a-InGaZnO (In:Ga:Zn = 1:4:1), Ga atom (bonded to 4 O at 1.82 to 1.91 Å), quenched structure 8, no defects by r²SCAN (remark: such values missed their lab check; a learned potential made the glass) -> quadrupole interaction constant C_Q of the ⁷¹Ga nucleus 15.2 MHz, η (EFG) 0.86